Calculated properties

compound	system	functional	P-As bond length of the newly formed bond in the product [angstrom]	H-As bond length of the newly formed bond in the product [angstrom]
clean GaAs(001)-β2(2×4)	reaction PH3(g) → PH2* + H* (dissociative adsorption) at the two atoms of one dimer (bare As and bare As), the dimer is a top one, 2.55 nm² cell	r²SCAN+rVV10	2.33	1.51